Within mBEEF, the (10-11) surface of Pd2AuBi4 (R-3m) (3.9 Å film) is found to have a mean density of states in a window of roughly ±0.2 eV centred on EF of 0.171 states/eV per atom.
Within PBEsol+SOC, a neutral vacancy on the Sc sublattice (site 3 of 4) in Al3Sc5N8 (P4mm) (supercell size: 32 atoms) (remark: doubtful) is found to have a total spin magnetic moment of the cell of 0.122 μ_B, a largest local magnetic moment (spin contribution) of 0.084 μ_B and a largest absolute orbital contribution to an atom's magnetic moment of 0.000 μ_B.
Within DFT-PBEsol, LaBa8(100) surface (I4/mmm) (d_slab = 19.0 Å) is found to have a γ_surf of 0.44 J m⁻².
W2Ir2PO9 (P1) (close dopant pair) was studied in DFT-PBEsol (remark: doubtful: the cells may differ in a second way, such as a distortion that only some of them made, so their differences needn't come from the stated change), where its pair interaction energy (negative = attractive) equals -0.976 eV.
Within MS1, Co2HfSc(110) surface (P4/mmm) (d_slab = 8.8 Å) is found to have a magnetic moment of 0.34 μ_B/atom.
B substituting for C in Mn3SnC (Pm-3m) (1 in 7) was studied in PBEsol+DMFT, where its maximum PM-phase persistent d-shell moment equals 1.327 μ_B and its largest instantaneous d-shell moment m_inst equals 2.291 μ_B.
In6Pd4Sr(001) surface (I-42m) (d_slab = 10.0 Å) was studied in DFT-r2SCAN, where its γ_surf equals 1.04 J m⁻².
The (10-10) surface of Ag2CrO2 (P-3m1) (5.0 Å film) was studied in HSE12s (remark: doubtful: this k-mesh is coarse for a metal), where its workfunction equals 5.06 eV.
Within DFT-HSE06, a neutral F interstitial in HPbOI (C2/m) (32-atom cell) (remark: doubtful: the cell, or its vacuum, may be too small for this result) is found to have a calculated maximum gap around the Fermi energy of 1.637 eV.
A neutral vacancy on the Ge sublattice (10-fold site) in LaGe5 (Immm) (24-site supercell, μ_Ge at the Ge-rich limit) was studied in DFT-r2SCAN, where its formation energy E_f equals -0.40 eV.
Within DFT-PBEsol, a neutral Sb-on-Al antisite (next to 2 As and 2 Sb) in Al3InAs3Sb (P1) (relative to the pure elements, supercell of 32 atoms) is found to have a formation energy E_f of 2.12 eV.
A neutral vacancy on the S sublattice (site 2 of 2) in Cd3S2Te (P63mc) (supercell size: 48 atoms) was studied in HISS, where its calculated maximum gap around the Fermi energy equals 1.177 eV and its calculated electronic gap between occupied and empty levels equals 1.177 eV.
Sr substituting for Ba in BaAu2In (R-3m) (1 in 8) was studied in DFT-r2SCAN, where its substitution energy E_sub equals 0.10 eV.
Within DFT-PBEsol, Cu2TiZrSi4 (P4mm) is found to have a mean density of states in a window of roughly ±0.4 eV centred on EF of 0.403 states/eV per atom.
CaCsSbCl6(11-20) surface (P312) (d_slab = 10.5 Å) was studied in HSE12, where its calculated band-gap energy equals 4.45 eV.
Within AM05, In2Ag3Au8(110) surface (Cmmm) (d_slab = 7.0 Å) is found to have a mean density of states in a window of roughly ±0.2 eV centred on EF of 0.346 states/eV per atom.
Within DFT-PBEsol, Zr8Sn (I4/mmm) is found to have a lowest optical-branch frequency at the BZ center (negative for an imaginary mode) of 72.63 1/cm.
Ni substituting for Au in CrPt6Au (P4/mmm) (1 in 4) was studied in DFT-PBEsol, where its substitution energy E_sub equals -0.20 eV.
Within HLE16, In3Hg2Li3SeS7 (P1) is found to have an effective mass of electrons of 0.37 m_0.
Within AM05, a Mg-on-Ge substitution in pyrite-type GeN2 (Mg doping level: 25%) (remark: doubtful) is found to have a total spin magnetic moment of the cell of 0.355 μ_B and a largest local magnetic moment (spin contribution) of 0.034 μ_B.
Within DFT-HSE06, Cd4BeSSe4(11-20) surface (R3m) (d_slab = 4.1 Å) is found to have an EA of 3.44 eV.
A Ga-on-Nb substitution in delta′-NbN (P63/mmc) (1 in every 24 substituted) was studied in DFT-HSE06, where its mean density of states in a window of roughly ±0.4 eV centred on EF equals 0.195 states/eV per atom.
GaIn6N7 (I-4m2) was studied in CAM-B3LYP+SOC, where its calculated maximum gap around the Fermi energy equals 3.483 eV and its calculated electronic gap between occupied and empty levels equals 3.483 eV.
Within WC, RhV3Nb2 (P63/mmc) is found to have a mean density of states in a window of roughly ±0.4 eV centred on EF of 1.089 states/eV per atom.
Within HSEsol, the (100) surface of ScPd2Cu (I4/mmm) (10.1 Å film) (remark: doubtful: it includes the strain energy of another functional's geometry) is found to have a γ_surf of 1.78 J m⁻².
Within PET-OMat-S (machine-learned potential), Sn4Nb3TaZr2Hf2 (C2) is found to have a V/N of 21.3 Å³ per atom.
Al2Ca3Si2(010) surface (Immm) (d_slab = 11.1 Å) was studied in DFT-r2SCAN, where its mean density of states in a window of roughly ±0.2 eV centred on EF equals 0.383 states/eV per atom.
Within DFT-HSE06, a neutral vacancy on the P sublattice in Ir2LaGeP (P4/nmm) (supercell size: 30 atoms) is found to have a mean density of states in a window of roughly ±0.4 eV centred on EF of 0.380 states/eV per atom.
IrRb2O2F4(110) surface (C2/m) (d_slab = 5.2 Å) was studied in DFT-PBEsol, where its γ_surf equals 0.21 J m⁻².
Within DFT (LDA), a neutral vacancy on the Al sublattice in Al2Ga2P3As (C2) (supercell size: 32 atoms) is found to have a calculated maximum gap around the Fermi energy of 1.064 eV and a calculated electronic gap between occupied and empty levels of 0.000 eV.
VZr2Hf3N6 (P4mm) was studied in DFT-PBEsol (remark: not the ground state), where its mean density of states in a window of roughly ±0.4 eV centred on EF equals 0.405 states/eV per atom, its electron spin polarization in an energy window around EF equals 17.93 % and its largest local magnetic moment (spin contribution) equals 1.160 μ_B.
Pb2BaF5I(100) surface (P4/nmm) (d_slab = 6.0 Å) was studied in HISS, where its EA equals 2.97 eV.